Simulation summary

At the r2SCAN meta-GGA level, tetragonal MgVPd2 (space group P4/mmm) shows an imaginary part of the interband dielectric function at 3 eV of 12 and an imaginary part of the interband dielectric function at 5 eV of 7.2.
According to r2SCAN meta-GGA, monoclinic Ca2Pt2ZnIn3 (space group Cm) has an imaginary part of the interband dielectric function at 3 eV of 14 and an imaginary part of the interband dielectric function at 5 eV of 3.8.
According to r2SCAN meta-GGA, tetragonal Ta4FeRu3 (space group I4/mmm) has an imaginary part of the interband dielectric function at 3 eV of 24 and an imaginary part of the interband dielectric function at 5 eV of 15.
According to r2SCAN meta-GGA, orthorhombic NbNi2B2 (space group Cmc21) has an imaginary part of the interband dielectric function at 3 eV of 14 and an imaginary part of the interband dielectric function at 5 eV of 11.